DFT results

| Crystal | System | Method | Remark | Result |
|---|---|---|---|---|
| α-quartz SiO2(0001) with 9.7 geminal silanols per nm² | C atom (bonded to 3 H and C; one of 3 alike) of intact adsorbed AlEt3, coverage 0.70 per nm² | r2SCAN ΔSCF on r2SCAN+rVV10 geometries | not checked against measurements | C 1s BE shift from gas-phase Et3Al (reference atom: C bonded to 3 H and C) -0.88 eV; initial-state part of the C 1s shift (relative to C bonded to 3 H and C in gaseous AlEt3) -0.10 eV; final-state (screening) part of the C 1s shift (relative to C bonded to 3 H and C in gaseous AlEt3) -0.78 eV |
| Ru(0001) (clean surface) | C atom (in C13H17HfO; bonded to H, 2 C and Hf; one of 6 alike) of reacted Hf(MeCp)2Me(OMe) (split into C13H17HfO (on Ru) and CH3 (on Ru)), areal coverage of 0.63 per square nanometer | RPBE ΔSCF on r2SCAN+rVV10 geometries | not checked against measurements; other products may be lower; a charge-transfer final state, so the main line may lie higher | core-level C 1s binding-energy shift (relative to C bonded to H, 2 C and Hf in gaseous Hf(MeCp)2Me(OMe), 1.41, 1.42 and 2.49 Å from its heavy neighbours, after adding the adsorbate-free surface's work function) -0.36 eV |